In2AlAsSe3 in Cm by r2SCAN+rVV10 => single-crystal elastic constant C44 28.7 GPa, single-crystal elastic constant C55 16.3 GPa, single-crystal elastic constant C66 12.0 GPa, single-crystal elastic constant C15 -2.5 GPa, single-crystal elastic constant C25 3.9 GPa, single-crystal elastic constant C35 -9.1 GPa
Ti3Fe8Pt in P3m1 by r2SCAN meta-GGA => ρλ figure of merit along the worst transport axis 22.0 ×10⁻¹⁶ Ω m², transport spin polarization Pt 40 %
Cs3Ba(AsO4)2 in C2/m by r2SCAN meta-GGA => μ_0M_s 0.040 T
HfTiNiRh in F-43m by r2SCAN meta-GGA => ωp 5.38 eV, rms Fermi velocity ⟨v_F²⟩^(1/2) 4.19 ×10⁵ m/s, product of electrical resistivity ρ and carrier mean free path λ 7.26 ×10⁻¹⁶ Ω m²